Simulation summary

DFT (r2SCAN) predicts that interstitial F at the Al₃Sc(111)/O-terminated α-quartz SiO₂(0001) interface (most stable site, one solute atom per 0.87 nm², matched at 3:4 surface cells, rotated by 30°, SiO2 strained by 1.7% and 1.7%) (remark: an idealized interface, with no sites tried inside the SiO2; the partner has distorted; a lower structure may exist) has a d_min(F-Sc) at the F solute of 2.03 Å, a d_min(F-O) at the F solute of 2.64 Å and a Voronoi volume of the F solute of 16.2 Å³.